Calculated properties

With HISS, we obtain for regular O atom near the a-HfO$_2$/a-In$_3$GaZn$_2$O$_8$ interface (2.1 Å into the amorphous HfO2 from interface 2, total charge +1, reaction: O-H → H on another O, sought towards the channel's middle) (remark: one path at one site in one model; not checked against measurements) a reverse barrier of 0.55 eV.

With HISS, we obtain for a threefold-coordinated Si atom with one dangling bond and three C neighbours, near the interface between SiO$_2$ and the polar (0001) and (000-1) faces of 4H-SiC (model no. 3) (0.6 Å into the 4H-SiC from interface 1, the Si face, (0001), of 4H-SiC against SiO2, total charge 0, reaction: Si• + H2 → Si-H + H) (remark: one path at one site in one model; the released atom ends up bonded, not free; the same calculation in HSE06 missed its lab check) a reverse barrier of 2.61 eV.

With HISS, we obtain for model 2 of the a-SiO$_2$/a-InGaZnO$_4$ interface with a nearby oxygen vacancy (1.8 Å into the amorphous SiO2 from interface 1, total charge +1, reaction: among the atoms of Si-H-Si, a step that breaks In-O, In-O, Zn-O, O-Si and Si-H and forms In-O, In-O, Si-Si and O-H) (remark: one path at one site in one model; a more direct path may be much lower; more than one step, with one saddle converged; the products have a lower arrangement; not checked against measurements) a reverse barrier of 1.76 eV.

With rev-vdW-DF2//r²SCAN+rVV10, we obtain for the etch step (*Si)3SiF + HF(g) + NH3(g) → (*Si)2SiF2 + *SiH + NH3(g) (HF breaking the Si-Si back bond, with NH3 as the proton's relay) on (111) surface of silicon with one H atop every top-layer Si atom (1.15 nm² surface cell) (remark: r2SCAN+rVV10 missed its lab check on barriers; a higher saddle may lie on the way; the saddle covers only a later part of the step; the saddle covers only part of the step) a reverse barrier (from the adsorbed products) of 1.30 eV.

With RPBE//r²SCAN+rVV10, we obtain for the ligand transfer F* + AlCl(CH3)2 → Cl* + AlF(CH3)2, which hands Cl to a top Ga atom (originally bonded to 3 F and 2 O; already with 2 Cl in place of as many F) on fluorinated beta-Ga$_2$O$_3$(010), 11.6 F/nm² (1.37 nm² surface cell) (remark: r2SCAN+rVV10 missed its lab check on barriers; a higher saddle may lie on the way; other bonds change too; the surface is metastable, as it has a lower form) a reverse barrier (from the adsorbed products) of 0.48 eV.

Calculations on the etch step (*N)2(*NH)SiBr + HF(g) → (*N)2SiBrF···*NH2 (HF adding across the Si-N back bond (to *NH)) on β-Si$_3$N$_4$(0001) with NH$_2$ and NH coverages of 6.0 and 6.0 nm⁻² (1.50 nm² surface cell) with HSE06-D3(BJ)//r²SCAN+rVV10 with a ωB97M-V cluster correction (remark: r2SCAN+rVV10 missed its lab check on barriers; a higher saddle may lie on the way; other bonds change too; the product isn't quite the equation's) yield a reverse barrier of 1.77 eV.

Calculations on a threefold-coordinated Ge atom with one dangling bond and three Ge neighbours, near the interface between HfO$_2$ and Ge(001) (0.7 Å into the Ge from interface 2, the lower (001) face of Ge against HfO2, total charge 0, reaction: Ge• + H2 → Ge-H + H) with RPBE (remark: one path at one site in one model; the released atom ends up bonded, not free; an end point may not be fully relaxed; more than one step, with one saddle converged; the path dips below its end; not checked against measurements) yield a reverse barrier of 0.49 eV.

Calculations on the reaction O-SiH(NMe2)2* → O-SiH(NMeCH2)* + HNMe2 (hydrogen transfer between ligands; following O-H* + SiH(NMe2)3 → O-SiH(NMe2)2* + HNMe2; the grafted Si is bonded to one O of the surface) on low-cristobalite SiO$_2$(101) with 4.9 single silanol groups per square nanometre (1.63 nm² surface cell) with ωB97M-V//r²SCAN+rVV10 (remark: not checked against measurements; a lower path may exist; other bonds change too) yield a reverse barrier (from the adsorbed products) of 1.25 eV.

Calculations on near-interfacial V_O in an amorphous Al$_2$O$_3$/InGa$_3$Zn$_2$O$_8$ bilayer, both layers amorphous (2.3 Å into the amorphous InGa3Zn2O8 from interface 2, total charge +1, reaction: H in the O vacancy → the vacancy + H on a nearby anion) with HISS (remark: one path at one site in one model; the products have a lower arrangement; not checked against measurements) yield a reverse barrier of 0.86 eV and a reaction energy (final less initial state) of 0.72 eV.

With r²SCAN, we obtain for vacant O site near the junction of SiO$_2$ with the (001) surface of Si (1.3 Å into the amorphous SiO2 from interface 1, total charge +1, reaction: Si-H-Si → Si-Si + H on a nearby anion) (remark: one path at one site in one model; the products have a lower arrangement; not checked against measurements) a reverse barrier of 1.44 eV and a reaction energy (final less initial state) of 0.85 eV.

With LC-ωPBE, we obtain for an N DB with two Ga back bonds and one Al back bond near the Si$_3$N$_4$/Al$_{0.25}$Ga$_{0.75}$N interfaces on the polar faces (0.9 Å into the Al0.25Ga0.75N from interface 2, the N face, (000-1), of Al0.25Ga0.75N against Si3N4, total charge 0, reaction: N• + H2 → N-H + H) (remark: one path at one site in one model; the released atom ends up bonded, not free; an end point may not be fully relaxed; more than one step, with one saddle converged; the path dips below its end; not checked against measurements) a reverse barrier of 0.93 eV.

Calculations on the etch step (*Ge)2GeCl2 + HCl(g) → (*Ge)GeCl3 + *GeH (HCl breaking the Ge-Ge back bond; once the site has reacted with 1 HCl) on (111) surface of germanium with one Cl atop every top-layer Ge atom (1.25 nm² surface cell) with HSE06-D3(BJ)//r²SCAN+rVV10 (remark: r2SCAN+rVV10 missed its lab check on barriers; a barrierless path may exist; a higher saddle may lie on the way; includes the strain of a crowded layer; other bonds change too; the product isn't quite the equation's; the saddle covers only a later part of the step; the saddle covers only part of the step) yield a reverse barrier of 1.20 eV.

Calculations on a Si dangling bond (backed by three Si) near the interface of HfO2/SiO2 on Si(001) (0.6 Å into the Si from interface 4, the lower (001) face of Si against SiO2, total charge 0, reaction: Si• + H2 → Si-H + H) with RPBE (remark: one path at one site in one model; the released atom ends up bonded, not free; an end point may not be fully relaxed; more than one step, with one saddle converged; the path dips below its end; the same calculation in HSE06 missed its lab check) yield a reverse barrier of 0.75 eV.

With r²SCAN, we obtain for a Si dangling bond (backed by two Si and one Ge, a centre of the Pb family) near the interface of SiO$_2$ on pseudomorphic Si$_{0.75}$Ge$_{0.25}$(001) with the in-plane lattice constant of Si (0.9 Å into the Si0.75Ge0.25 from interface 1, total charge +1, reaction: Si-H + H in a bond of the channel → bare Si + H2) (remark: one path at one site in one model; a lower spin state wasn't relaxed; the same calculation in HSE06 missed its lab check) a reverse barrier of 0.78 eV.

With RPBE, we obtain for the AsGaIn≡As• defect near the interface of Al$_2$O$_3$ on As-ended In$_{0.5}$Ga$_{0.5}$As(001) (1.3 Å into the In0.5Ga0.5As from interface 1, the upper As-terminated (001) face of In0.5Ga0.5As against Al2O3, total charge 0, reaction: As-H + H2O → As-OH + H2) (remark: one path at one site in one model; an end point may not be fully relaxed; more than one step, with one saddle converged; the path dips below its end; not checked against measurements) a reverse barrier of 1.25 eV.

Calculations on the etch step *GaF2 + HF(g) → *GaF2-F + H (on 1 O) (HF splitting its H-F bond; once the site has reacted with 2 HF) on bare amorphous InGaZnO4 (1.16 nm² cell) with RPBE//r²SCAN+rVV10 (remark: not checked against measurements; a lower path may exist; a surface atom is also pulled from its site; one patch of a glass that a learned potential made; other bonds change too; the product isn't quite the equation's) yield a reverse barrier of 0.93 eV.

With r²SCAN, we obtain for an unsaturated bond on a Ga atom bonded to three N atoms, close to the interface of SiO$_2$ on the polar faces of Al$_{0.25}$Ga$_{0.75}$N (0.6 Å into the Al0.25Ga0.75N from interface 1, the metal face, (0001), of Al0.25Ga0.75N against SiO2, total charge 0, reaction: among the atoms of Ga• + HF, a step that breaks O-H and forms O-H) (remark: one path at one site in one model; a more direct path may be much lower; more than one step, with one saddle converged; not checked against measurements) a reverse barrier of 0.57 eV.

With HSE06-D3(BJ)//r²SCAN+rVV10, we obtain for the etch step (*Si)GeH3 + *Si-H → *Si + *Si + GeH4(g) (GeH4 leaving, with a neighbour's H; once the site has reacted with 2 H2) on H-terminated Si$_{0.5}$Ge$_{0.5}$(100)-(2×1) with one H per dimer atom (initial d(Ge-H) = 1.53, 1.53, 1.54 Å and d(Ge-Si) = 2.39 Å at the reacting Ge, 2.39 Å bond broken, cell area 1.22 nm²) (remark: r2SCAN+rVV10 missed its lab check on barriers; may include the relief of strain in an etched pit; one random arrangement of the alloy) a reverse barrier (from the adsorbed products) of 0.39 eV.

Calculations on a dangling bond on an N atom bonded to two Si, near the Si$_4$O$_5$N$_2$–Si(001) interface (4.6 Å into the amorphous Si4O5N2 from interface 2, total charge 0, reaction: N-H + H′2 → N-H′ + HH′) with r²SCAN+rVV10 (remark: one path at one site in one model; not checked against measurements) yield a reverse barrier of 3.06 eV.

With HSE06-D3(BJ)//r²SCAN+rVV10, we obtain for the ligand transfer F* + HCl → Cl* + HF, which hands Cl to a top Sc atom (originally bonded to 5 F) on 5-fold site on the ScF$_3$(100) surface (1.62 nm² surface cell) (remark: r2SCAN+rVV10 missed its lab check on barriers; a barrierless path may exist; a higher saddle may lie on the way; a lower path may exist; the saddle covers only a later part of the step; the saddle covers only part of the step; the saddle may be that of another motion) a reverse barrier (from the adsorbed products) of 0.29 eV.

With r²SCAN+rVV10, we obtain for the etch step *TiCl3 + HCl(g) → *TiCl3-Cl + H (on 1 O) (HCl splitting its H-Cl bond; once the site has reacted with 3 HCl) on bare anatase TiO2(101) (1.16 nm² cell) (remark: not checked against measurements; a higher saddle may lie on the way; a lower path may exist; other bonds change too; the product isn't quite the equation's; the saddle covers only a later part of the step; the saddle covers only part of the step; the saddle may be that of another motion) a reverse barrier of 0.69 eV.

With r²SCAN, we obtain for an O vacancy near the interface of orthorhombic Hf$_{0.5}$Zr$_{0.5}$O$_2$(100) on amorphous SiO$_2$ (5.0 Å into the amorphous SiO2 from interface 1, total charge 0, reaction: Si-Si + H2O → Si-OH + H-Si) (remark: one path at one site in one model; may include a change elsewhere in the stack; the products have a lower arrangement; not checked against measurements) a reverse barrier of 2.55 eV.

Calculations on the etch step *Mg + *OH + HCl(g) → *Mg-Cl + H2O(g) (HCl turning OH into H2O; once the site has reacted with 1 HCl) on uncovered MgO (100) crystal face (1.41 nm² surface cell) with HSE06-D3(BJ)//r²SCAN+rVV10 (remark: not checked against measurements; the product is barely a minimum) yield a reverse barrier (from the adsorbed products) of 0.02 eV.

Calculations on a regular Si-O bond near the interface of SiO2 on the polar faces of GaN (1.3 Å into the amorphous SiO2 from interface 1, the Ga face, (0001), of GaN against SiO2, total charge 0, reaction: Si-O + H2O → Si-OH + H-O) with r²SCAN+rVV10 (remark: one path at one site in one model; an end point may not be fully relaxed; more than one step, with one saddle converged; the products have a lower arrangement; not checked against measurements) yield a reverse barrier of 2.03 eV.

Calculations on a Si₂Ge≡Si• centre near the HfO$_2$/SiO$_2$/Si$_{0.5}$Ge$_{0.5}$(001) interface, Si$_{0.5}$Ge$_{0.5}$ pseudomorphically strained to Si (0.6 Å into the Si0.5Ge0.5 from interface 4, the lower (001) face of Si0.5Ge0.5 against SiO2, total charge 0, reaction: Si• + H2 → Si-H + H) with RPBE (remark: one path at one site in one model; the released atom ends up bonded, not free; the products have a lower arrangement; the same calculation in HSE06 missed its lab check) yield a reverse barrier of 0.89 eV and a reaction energy (final less initial state) of 0.18 eV.

Calculations on near-interface Si dangling bond (back bonds: 2 Si, 1 O) in Al$_2$O$_3$ on Si(001) (0.6 Å into the Si from interface 1, the upper (001) face of Si against Al2O3, total charge +1, reaction: Si-H + H in a bond of the channel → bare Si + H2) with r²SCAN (remark: one path at one site in one model; an end point may not be fully relaxed; more than one step, with one saddle converged; the path dips below its end; the same calculation in HSE06 missed its lab check) yield a reverse barrier of 0.66 eV.

With HSE06-D3(BJ)//r²SCAN+rVV10, we obtain for the etch step PF3(g) → F (on 1 Ga) + PF2 (on 1 Ga and 1 N) (PF3 breaking its P-F bond) on uncovered GaN (10$\bar{1}$0) crystal face (0.99 nm² surface cell) (remark: not checked against measurements; the path starts from an adduct; the saddle covers only a later part of the step; the saddle covers only part of the step) a reverse barrier of 1.52 eV.

Calculations on the etch step *Al + *OH + HBr(g) → *Al-Br + H2O(g) (HBr turning OH into H2O) on OH-covered amorphous Al$_2$O$_3$ (7.2 nm⁻²) (1.11 nm² surface cell) with ωB97M-V//r²SCAN+rVV10 (remark: not checked against measurements; a higher saddle may lie on the way; a lower path may exist; one patch of a glass that a learned potential made; other bonds change too; the saddle covers only a later part of the step; the saddle covers only part of the step; the surface is metastable, as it has a lower form) yield a reverse barrier (from the adsorbed products) of 0.12 eV.

Calculations on the reaction Sb (second layer) + Si (top layer) → Sb (top layer) + Si (second layer) (direct exchange between the top two layers; the two bonded atoms swap places directly, with no adatom or vacancy to help) on clean Si(001)-2×1 with +1.5% in-plane biaxial strain (2.44 nm² surface cell) with HSE06-D3(BJ)//r²SCAN+rVV10 (remark: not checked against measurements; a bare dimer is flat rather than buckled in some state; a structure isn't fully relaxed; its electronic state is in doubt; on this stretched face a flat dimer may be lower) yield a reverse barrier (from an intermediate) of 2.19 eV.

Calculations on an As dangling bond (backed by two Ga and one As) near the interface of Al2O3 on As-terminated GaAs(001) (1.6 Å into the GaAs from interface 2, the lower As-terminated (001) face of GaAs against Al2O3, total charge 0, reaction: As• + H2 → As-H + H) with RPBE (remark: one path at one site in one model; the bonds that change differ from those named; the released atom ends up bonded, not free; not checked against measurements) yield a reverse barrier of 0.07 eV.

With HSE06, we obtain for an O vacancy near the interface of amorphous Al$_2$O$_3$ on bixbyite In$_2$O$_3$(001) (2.4 Å into the bixbyite In2O3 from interface 1, total charge +1, reaction: H in the O vacancy → the vacancy + H on a nearby anion) (remark: one path at one site in one model; the products have a lower arrangement; not checked against measurements) a reverse barrier of 0.81 eV and a reaction energy (final less initial state) of 0.91 eV.

With r²SCAN+rVV10, we obtain for the etch step CCl4(g) → CCl3 (on 2 Re) + Cl (on 3 Re), where the CCl3 is held only through its Cl, with no bond from its C to the surface (CCl4 breaking its C-Cl bond) on (0001)-oriented rhenium with a clean surface (1.05 nm² surface cell) (remark: not checked against measurements; a far lower form of the product probably exists) a reverse barrier of 0.97 eV.